Computed values

## RbTaF6 [No. 225]
DFT (r2SCAN) results
unit cell dimension a: 9.438 angstrom
volumetric mass density: 3.005 g cm⁻³
⟨d_NN⟩: 2.020 angstrom
shortest F–neighbor distance in the first coordination shell: 1.907 angstrom
distance from F to its farthest first-shell neighbor: 1.907 angstrom

## Sn7Si [No. 160]
DFT (r2SCAN) results
unit cell dimension a: 4.547 angstrom
c lattice constant: 44.61 angstrom
volumetric mass density: 5.358 g cm⁻³
⟨d_NN⟩: 2.749 angstrom
shortest Si–neighbor distance in the first coordination shell: 2.610 angstrom
distance from Si to its farthest first-shell neighbor: 2.733 angstrom